crystal; space group; case; experiment; method; remark; calculated band gap [eV]
Ga2AlP2As; P3m1; -; -; HSE06@PBE; -; 2.2
Pb4SnSe5; I4/mmm; +3% biaxial strain in the (001) plane; -; HSE06; -; 0.5
Cd4S3Se; P3m1; at 4 GPa; -; HSE06@PBE; -; 1.7
Ge2N2O; Cmc21; -; -; HSE06@PBE; -; 4.0
Sr2TiGeO6; Fm-3m; on the lattice of Sr2ZrGeO6; -; PBEsol+U; -; 2.4
zinc zirconate; R3c; -; -; PBE0@PBE; -; 6.4
InGaSSe; -; free-standing 2D crystal, +1.5% biaxial strain in its plane; -; HSE06@PBE; -; 2.2
WMo3SeTe7; Pm; +2.4% biaxial strain in the (001) plane, other dimensions held; -; vdW-DF2; -; 0.0
2H-ScCuO2; -; -1.2% biaxial strain in the (10-10) plane; unstrained ScCuO2 (phase not stated): optical gap = 3.3 eV; optB88-vdW; -; 2.4
NaAlAsI; Fmmm; +1% biaxial strain in the (010) plane, other dimensions held; -; HSE06@PBE; -; 1.8
BST50; Pm; +2.25% uniaxial strain along [010]; Ba0.5Sr0.5TiO3 (alloy, Pm-3m): optical gap = 3.96 eV (film); PBEsol; doubtful: the cells may differ in a second way, such as a distortion that only some of them made, so their differences needn't come from the stated change; 1.8
Li2TaAsO6; P4/m; on the lattice of Li2TaNbO6; -; MS2; -; 0.6
InAgO; F-43m; on the lattice of NaAgO; -; PBE; -; 0.0
SrY2CoO5; Immm; +2.4% biaxial strain in the (001) plane; -; PBEsol; -; 0.0
cubic GeTe; Fm-3m; -; GeTe (R3m): optical gap = 0.8 eV (crystalline, approximate absorption edge, probably Burstein-shifted above the true gap); LAK; -; 0.2
Mo2Si3C5; P3m1; -; -; PBEsol; -; 0.0